Simulation summary

formula; system; method; remark; C_Q (e²qQ/h) of ¹⁷O [MHz]
amorphous indium gallium oxide with an atomic In:Ga ratio of 1:5; "O atom (bonded to 3 Ga; 2.77 Å from the defect) at interstitial H (charge -1; as H on metal; nearest metals Ga at 1.6 Å, In at 2.3 Å, Ga at 3.0 Å, In at 3.1 Å and Ga at 3.2 Å)"; LAK on r2SCAN geometries; "such values missed their lab check; a learned potential made the glass; usually not the lowest form at this charge"; 3.38